First-principles data

Formula & Symmetry & System & Theory & Remark & Maximum zone-center phonon frequency (no LO-TO splitting) [cm^-1] \\
\hline
Sc6ZnInC2 & P4/mmm & - & MACE-MPA-0 (machine-learned potential) & without LO-TO splitting & 448 \\
Ga$_3$Al$_5$N$_8$ & Pm, No. 6 & - & r2SCAN meta-GGA & without LO-TO splitting & 811 \\
GaAlBAs$_3$ & P3m1, No. 156 & - & SevenNet-0 (machine-learned potential) & without LO-TO splitting & 534 \\
ZnSiN2 & P3m1 & +3.6% biaxial strain in the (0001) plane, other dimensions held & PET-OMAD-S (machine-learned potential) & without LO-TO splitting & 966 \\